Mg₆O₈Ti (Cmcm, no. 63); DFT-r2SCAN; shear modulus: 111 GPa; Young's modulus: 268 GPa
Cu₄Ga₃NiTe₈ (P4̄, no. 81); DFT-r2SCAN; shear modulus: 25 GPa; Young's modulus: 64 GPa
C₈OsW₇ (P6̄m2, no. 187); DFT-r2SCAN; shear modulus: 301 GPa; Young's modulus: 725 GPa
Ce₇O₂₄Pa₂Pt₂Y₂ (Immm, no. 71); r2SCAN+U; shear modulus: 74 GPa; Young's modulus: 195 GPa
Al₁₃As₁₄Sc (R3, no. 146); r2SCAN+rVV10; shear modulus: 38 GPa; Young's modulus: 98 GPa
Ir₂NiO₆ (P321, no. 150); DFT-r2SCAN; shear modulus: 117 GPa; Young's modulus: 303 GPa
BiCl₄Fe (Pban, no. 50); DFT-r2SCAN; shear modulus: 3 GPa; Young's modulus: 7 GPa
ordered CaGe₀.₅Si₀.₅N₂ (I4̄, no. 82); DFT-PBEsol; shear modulus: 66 GPa; Young's modulus: 169 GPa